First-principles data

With PET-MAD-S 1.6 (machine-learned potential), we obtain for TiPtAu (No. 107) an elastic constant C44 of 70.36 GPa and a ν_VRH of 0.369.